DFT results

| crystal | symmetry | functional | average volume per atom [Å³ per atom] |
|---|---|---|---|
| Li24MnO13(O2) | P-1 | hybrid DFT (HSE06) | 8 |